According to LDA, a 4-layer stack of MoS2 in AbA CaC AbA BcB stacking (sites lettered from the bottom, anions in capitals) (remark: not checked against measurements) has a valence band maximum relative to the vacuum above of -5.532 eV and a conduction band minimum relative to the vacuum above of -4.685 eV.
According to r²SCAN+rVV10, a bilayer of α-In2Se3-type Ga2S3 (fourfold side down) in AbBcA CbBaC stacking (sites lettered from the bottom, anions in capitals) (remark: not checked against measurements) has a valence band maximum relative to the vacuum above (at 0.31 of the way from Γ to M) of -7.158 eV, a share of the valence band maximum on layer 1 from the bottom of 0.00 %, a share of the valence band maximum on layer 2 from the bottom of 100 %, a conduction band minimum relative to the vacuum above (at M) of -6.567 eV, a share of the conduction band minimum on layer 1 from the bottom of 99 % and a share of the conduction band minimum on layer 2 from the bottom of 1 %.
At the HSE06 on r²SCAN+rVV10 geometries level, a 5-layer stack of WS2 in AbA CaC AcA CaC AcA stacking (sites lettered from the bottom, anions in capitals) (remark: not checked against measurements) shows a valence band maximum relative to the vacuum above (at Γ) of -5.532 eV, a share of the valence band maximum on layer 1 from the bottom of 8 %, a share of the valence band maximum on layer 2 from the bottom of 29 %, a share of the valence band maximum on layer 3 from the bottom of 36 %, a share of the valence band maximum on layer 4 from the bottom of 22 % and a share of the valence band maximum on layer 5 from the bottom of 5 %.
According to PBEsol, an SnS-type monolayer of SnTe (at +1% biaxial strain, relaxed from a polar start) (remark: not checked against measurements; it has no polar well) has a valence band maximum relative to the vacuum above of -4.116 eV and a conduction band minimum relative to the vacuum above of -3.499 eV.
At the LDA level, monolayer CuInP2S6 in the CuInP2S6-type structure (at +1% biaxial strain, relaxed from a polar start, dipole pointing up) (remark: not checked against measurements) shows a valence band maximum relative to the vacuum above of -6.054 eV and a conduction band minimum relative to the vacuum above of -4.361 eV.
At the r²SCAN+rVV10 level, a 5-layer stack of BN in Ab Bc Cb Ac Cb stacking (sites lettered from the bottom, anions in capitals) (remark: not checked against measurements) shows a valence band maximum relative to the vacuum above (at K) of -5.978 eV, a share of the valence band maximum on layer 1 from the bottom of 100 %, a share of the valence band maximum on layer 2 from the bottom of 0.00 %, a share of the valence band maximum on layer 3 from the bottom of 0.00 %, a share of the valence band maximum on layer 4 from the bottom of 0.00 % and a share of the valence band maximum on layer 5 from the bottom of 0.00 %.
At the LDA level, an antiparallel bilayer of HfSe2 on ZrSe2 in AbC AcB stacking (sites lettered from the bottom, anions in capitals, strained to a common lattice) (remark: not checked against measurements) shows a valence band maximum relative to the vacuum above of -5.466 eV and a conduction band minimum relative to the vacuum above of -5.292 eV.
At the rev-vdW-DF2 with spin-orbit coupling level, a two-quintuple-layer α-In2Se3 slab with stacking sequence AbBcA-BaCcB and both tetrahedral sides turned away from the van der Waals gap (under a vertical pressure of 1 GPa, sites lettered from the bottom, anions in capitals) (remark: not checked against measurements; a layer's own planes slip at some shifts, so it may keep its form only by symmetry) shows a valence band maximum relative to the vacuum above (at 0.42 of the way from Γ to K) of -5.117 eV, a share of the valence band maximum on layer 1 from the bottom of 51 %, a share of the valence band maximum on layer 2 from the bottom of 49 %, a conduction band minimum relative to the vacuum above (at Γ) of -4.741 eV, a share of the conduction band minimum on layer 1 from the bottom of 48 % and a share of the conduction band minimum on layer 2 from the bottom of 52 %.
According to rev-vdW-DF2, a bilayer of WSSe (Se-W-S from the bottom) on WSSe (S-W-Se from the bottom) in AbA BaB stacking (sites lettered from the bottom, anions in capitals) (remark: not checked against measurements) has a valence band maximum relative to the vacuum above of -5.883 eV and a conduction band minimum relative to the vacuum above of -4.494 eV.
According to PBEsol, 1L-SnSe in the SnS-type phase (at +1% biaxial strain, relaxed from a polar start) (remark: not checked against measurements) has a valence band maximum relative to the vacuum above of -4.304 eV and a conduction band minimum relative to the vacuum above of -3.568 eV.
At the rev-vdW-DF2 with spin-orbit coupling level, a vertical heterostructure of two MoSe2 layers beneath one WSe2 layer, arranged AbA CaC AcA from the bottom up (sites lettered from the bottom, anions in capitals, strained to a common lattice) (remark: not checked against measurements) shows a valence band maximum relative to the vacuum above (at K) of -5.092 eV, a share of the valence band maximum on layer 1 from the bottom of 0.00 %, a share of the valence band maximum on layer 2 from the bottom of 2 %, a share of the valence band maximum on layer 3 from the bottom of 98 %, a conduction band minimum relative to the vacuum above (at 0.56 of the way from Γ to K) of -4.170 eV and a share of the conduction band minimum on layer 1 from the bottom of 25 %.
At the optB86b-vdW level, a parallel bilayer of HfS2 on H-MoTe2 in AbA CaB stacking (sites lettered from the bottom, anions in capitals, strained to a common lattice) (remark: not checked against measurements; rough, as the gap is nearly or fully closed) shows a valence band maximum relative to the vacuum above of -5.384 eV and a conduction band minimum relative to the vacuum above of -5.391 eV.
According to LDA, 1L-GeSe in the SnS-type phase (at -1% biaxial strain, relaxed from a polar start) (remark: not checked against measurements) has a valence band maximum relative to the vacuum above of -4.239 eV and a conduction band minimum relative to the vacuum above of -3.600 eV.
At the HSE06 on r²SCAN+rVV10 geometries level, a 5-layer stack of GaS in AbbA CaaC AbbA CaaC AbbA stacking (sites lettered from the bottom, anions in capitals) (remark: not checked against measurements) shows a valence band maximum relative to the vacuum above (at Γ) of -6.226 eV, a share of the valence band maximum on layer 1 from the bottom of 8 %, a share of the valence band maximum on layer 2 from the bottom of 25 %, a share of the valence band maximum on layer 3 from the bottom of 34 %, a share of the valence band maximum on layer 4 from the bottom of 25 % and a share of the valence band maximum on layer 5 from the bottom of 8 %.
According to LDA, a parallel bilayer of GaSe-type AlTe on InSe in AbbA BccB stacking (sites lettered from the bottom, anions in capitals, strained to a common lattice) (remark: not checked against measurements) has a valence band maximum relative to the vacuum above of -5.362 eV and a conduction band minimum relative to the vacuum above of -4.276 eV.
At the rev-vdW-DF2 level, a 3-layer stack of InSe in AbbA BaaB AbbA stacking (sites lettered from the bottom, anions in capitals) (remark: not checked against measurements) shows a valence band maximum relative to the vacuum above of -5.733 eV and a conduction band minimum relative to the vacuum above of -4.979 eV.